compound  space group  case  functional  remark  calculated bandgap [eV]  measured
SnPSe3  P21/c  -  HSE06@PBE  -  1.91  band gap = 1.73 eV (single crystal)
PtMoTe₄  P2/m  -  rev-vdW-DF2  -  0.00  -
Sr₂TiMnO₆  P4/mmm  uniaxial strain ε = +1% along [100]  LAK  not the ground state  0.00  -
cinnabar CdTe  P3121  on the lattice of HgTe  PBE  -  0.28  unstrained CdTe (cubic, F-43m): band gap = 1.44 eV (direct)
HfO₂ (hafnium dioxide)  Pbca  (001) biaxial strain, ε = +2.4%  TPSS  -  4.04  unstrained HfO2 (monoclinic, P21/c): band gap = 5.8 eV
Fe₃Co₂Ni  P4/mmm  (001) biaxial strain, ε = +3%  PBEsol  -  0.00  -
Y₂Zr₂O₇ (yttrium zirconate)  Fd-3m  (001)-plane biaxial strain: -2.4%, cell clamped out of plane  PBE0@PBE  -  5.18  -
CrMoN₂  Pmm2  -  rSCAN  -  0.00  -